First-principles data

We ran r²SCAN+rVV10 on the reaction O-H* + SiMe3Cl → O-SiMe3* + HCl (first ligand exchange) on amorphous SiO2 with 4.1×10¹⁴ OH/cm² (1.45 nm² cell) (remark: one patch of a glass that a learned potential made; the reference surface relaxed to a lower form) and found that its net Bader charge of the reacting O atom at the saddle point is -1.54 e, its net Bader charge of the reacting H atom at the saddle point is 0.67 e, its net Bader charge of the reacting Si atom at the saddle point is 2.90 e and its net Bader charge of the reacting Cl atom at the saddle point is -0.73 e.
When the reaction O-[C3H9Si]* + MoF6 → O-MoF5* + [C3H9Si]F at a full inhibitor layer of (dimethylamino)trimethylsilane (bound by SiMe3(NMe2) + H* → SiC3H9* + C2H7N; 2.7 per nm²) on amorphous Al2O3 with 7.2 OH per 100 Å² of surface (1.11 nm² cell) is calculated with r²SCAN+rVV10 (remark: one patch of a glass that a learned potential made; the slab has a lower form), the net Bader charge of the reacting O atom at the TS is -1.35 e, the net Bader charge of the reacting Si atom at the TS is 3.00 e, the net Bader charge of the reacting Mo atom at the TS is 3.14 e and the net Bader charge of the reacting F atom at the TS is -0.72 e.